crystal; space group; system; functional; result
La2AgSi3; P-6m2; neutral missing La atom, calculated in a cell of 24 atoms; DFT-LDA; DOS near EF (about ±0.4 eV) 0.610 states/eV per atom
PdPtAuZn; I4/mmm; -; vdW-DF2; DOS near EF (about ±0.4 eV) 0.325 states/eV per atom
MoPd12Sn3; P4/mmm; Ga replacing Sn (site 1 of 2), 1/6 substitution; DFT (r2SCAN); "DOS near EF (about ±0.4 eV) 0.397 states/eV per atom; DOS spin polarization near EF 26.72 %; cell spin magnetic moment 2.318 μB; max. atomic spin moment ms 1.057 μB"
CaPt2In7; I4/mmm; neutral missing In atom (5-fold site), calculated in a cell of 30 atoms; vdW-DF-cx; DOS near EF (about ±0.4 eV) 0.406 states/eV per atom
ScIrCoIn; F-43m; -; HISS; DOS near EF (about ±0.4 eV) 0.213 states/eV per atom
Y2IrNi3As4; P-4m2; -; DFT (r2SCAN); DOS near EF (about ±0.4 eV) 0.475 states/eV per atom
MoCrPt14; P4/mmm; neutral Cr-on-Pt antisite (site 3 of 5), calculated in a cell of 32 atoms; BEEF-vdW; "DOS near EF (about ±0.4 eV) 1.117 states/eV per atom; DOS spin polarization near EF 21.15 %; cell spin magnetic moment 6.704 μB; max. atomic spin moment ms 2.718 μB"
Ca3LaPt8; Cm; Sr replacing Ca (next to 4 Ca and 12 Pt), 1/9 substitution; TM; DOS near EF (about ±0.4 eV) 0.597 states/eV per atom